Calculated properties

Formula	Symmetry	Theory	Result	experiment
ordered Mg0.2Zn0.8S	I-4	HSE	calculated band gap 3.59 eV	-
defect chalcopyrite HgGa2S4	I-4	HSE	calculated minimum direct band gap 2.66 eV	smallest direct gap 2.84 eV
K3Se5	P1	r²SCAN	crystallographic density Dx 3.19 g cm⁻³; energy relative to the most stable decomposition products 51 meV/atom; cohesive energy 2.75 eV atom⁻¹	-
CaTi3O7	Pnma	r²SCAN	volume per atom 13.3 Å^3/atom	-
FeCo4	I4/m	r²SCAN	magnetic moment per atom 2.11 μ_B/atom	Fe0.2Co0.8 (alloy): saturation moment per atom 1.95 μB
Mg5Ag3	I4/mcm	r²SCAN	volume per atom 19.2 Å^3/atom	-
kesterite Cu2ZnGeS4	-	r²SCAN+rVV10	lattice contribution to the thermal conductivity at 300 K, maximized over direction (Boltzmann equation, r2SCAN functional) 9.35 W/(m·K)	-
CuCd2GaTe4	I-42m	strained cells' levels (r²SCAN, without spin-orbit coupling)	valence-band deformation potential 1.9 eV	-